First-principles data

first transition state in the aqueous cleavage of the Si-O bond of Si(OH)3-OH by HF2⁻, 6 further explicit waters, etchant at 1 mol/L, associative path; at this point: Si-F forms by B3LYP-D4/C-PCM -> length of the Si–O bond to the leaving group 1.665 Å, magnitude of the imaginary frequency ν‡ 173 cm^-1, Si-F distance (forming bond) 2.166 Å, angle θ between the incipient bond and the bond to the leaving group (LG) 81 deg
gallium nitride, Cd dopant on a Ga site adjacent to a Ga vacancy defect (Cd(Ga)–Vac(Ga)), M_tot = 1 μ_B at q = +1, M_tot = 0 μ_B at q = 0 by HISS (remark: the same atoms are lower as another defect; such values missed their lab check) -> relaxation energy in charge state +1, from the equilibrium geometry of charge state 0 0.72 eV, Huang-Rhys parameter for charge state +1, from the relaxed geometry of charge state 0 18, accepting-mode phonon energy ħΩ for charge state +1, along the +1/0 configuration coordinate 36 meV, relaxation energy in charge state 0, from the equilibrium geometry of charge state +1 0.76 eV, Huang-Rhys parameter for charge state 0, from the relaxed geometry of charge state +1 18, accepting-mode phonon energy ħΩ for charge state 0, along the +1/0 configuration coordinate 38 meV
NO adsorbed on Al-terminated Ni2Al3(10-11) by r2SCAN+rVV10//rev-vdW-DF2 (remark: the same calculation in rev-vdW-DF2 missed its lab check) -> adsorption energy E_ads (negative = bound) -4.38 eV, energy of formation from NH3(g), H2O(g) and H2(g) 0.07 eV
β-gallium oxide (space group C2/m), Be dopant on a Ga site adjacent to a Fe dopant on a Ga site (Be(Ga)–Fe(Ga)), charge -1, spin 5/2, on the Ga site with 4 O at a mean 1.84 Å and the Ga site with 6 O at a mean 2.00 Å, about C1 symmetry, nucleus: Ga with 6 O at 1.92 to 2.18 Å, 2.94 Å from the atom with the most spin by PBEsol on HSE06 geometries -> ⁶⁹Ga quadrupole coupling constant 10.3 MHz, N↑ − N↓ in the atom's Voronoi cell 0.006 electrons
alpha-alumina, Cl dopant on an O site adjacent to a Ge dopant on an Al site (Cl(O)–Ge(Al)), charge +1, spin 1/2, about C1 symmetry, nucleus: Al with 5 O at 1.77 to 2.02 Å and 1 Cl at 2.12 Å, 4.07 Å from the atom with the most spin by DFT-HSE06 (remark: this charge is never the stable one) -> ²⁷Al nuclear quadrupole coupling constant (NQCC) -5.34 MHz, nuclear quadrupole coupling asymmetry η 0.87, N↑ − N↓ in the atom's Voronoi cell 0.004 electrons, PAW-sphere s spin population of the atom 0.001 electrons, site-projected net spin of p character (PAW sphere) 0.001 electrons, d-projected spin magnetization within the atom's PAW sphere 0.001 electrons
a-Zr2Al2O7, one Ne atom, at one cell's bottleneck, in a ring of 4 Al, 1 Zr and 5 O atoms, centred 1.46 Å from the nearest atom of the undisturbed glass, closest contact Ne to O 2.18 Å, at the transition state by r2SCAN+rVV10 (remark: a learned potential made the glass; bonds of the glass change) -> Bader effective charge of neon -0.07 e, greatest distance moved by any atom of the glass 1.26 Å, ΔE_strain of the amorphous host 1.58 eV, residual strain energy E_strain after removing the gas 0.95 eV
the reaction Co(CO)3(NO)* → Co(CO)2(NO)* + CO* on Co/Si-terminated CoSi(100) precovered with 13.7 Si per nm², 1.17 nm² cell by harmonic transition-state theory on optB88-vdW//rev-vdW-DF2 (remark: the same calculation in rev-vdW-DF2 missed its lab check on clean surfaces' barriers; an adsorbed state may be short-lived; may be too fast, as any rise to the separated fragments isn't counted) -> log10 k_f(200 °C) in s⁻¹ 8.7, log10 k_f(300 °C) in s⁻¹ 9.6, log10 k_f(400 °C) in s⁻¹ 10.2
amorphous InGaZnO4 with 6.9 OH/nm², band of the O-H stretch of hydrogen-bonded OH bonded to Ga and In (one mode per cell) at the reacting site before the step O-MoO2Cl* + H2O → O-MoO2(OH)* + HCl (earlier: MoO2Cl2 binds at O-H and loses Cl as HCl), 1.2 nm² supercell by DFT-PBEsol (remark: not checked against measurements; one small patch, and a learned potential made the glass) -> infrared intensity I_⊥ (per cell, field perpendicular to the surface plane) 110 km/mol
interstitial H in amorphous SnO2, 156-atom sample no. 3, Fermi level at the conduction band minimum, against ½H2 by DFT-HSE06 (remark: a learned potential made the glass; not checked against measurements; includes a lasting rearrangement of the glass) -> formation energy of a hydroxyl with two nearby trapped electrons at the most stable site in charge state -1 -0.01 eV
NH2 on clean Re(0001), not dissociated, surface concentration 0.95E14 cm-2 by vdW-DF2 -> minimum N-Re distance between adsorbate N and surface Re 2.21 Å
substitutional Gd atom occupying the Hf site at the (011) wall between head-to-tail 90° domains in polar orthorhombic Hf0.5Zr0.5O2 (Pca21), a twin that exchanges b and c, by the operation (a,c,b), cations ordered in planes that alternate along a, charge -1, defect at (0, 0, 0) of the non-polar parent's cell, one defect per 75 Å² of wall by r2SCAN on r2SCAN+rVV10 geometries (remark: not checked against measurements; the periodic cell distorts the wall's potential step; uncorrected for its images' field, which can attract the wall) -> abs(ΔE) between the two domains 0.001 eV
zinc oxide, Mn dopant on a Zn site (Mn(Zn)), charge state +1, 4 unpaired electrons, free-carrier scattering neglected, defect concentration 1 × 10²⁰ cm⁻³ by r2SCAN + T-matrix and Boltzmann transport (remark: this method missed its lab check on dopants that give free carriers; leaves out scattering by the defect's spin or reorientation) -> average mass-only phonon-defect scattering rate at 1.5 THz 0.024 ns⁻¹, average mass-only phonon-defect scattering rate at 2 THz 0.086 ns⁻¹, average mass-only phonon-defect scattering rate at 3 THz 1.2 ns⁻¹, average mass-only phonon-defect scattering rate at 4 THz 2.2 ns⁻¹